Calculated properties

HSE predicts that a (001) film of LaPd4Sn6 (about 10 Å thick (on the ordered crystal's own axes), with In for the outermost Sn) has a calculated band gap of 0.00 eV.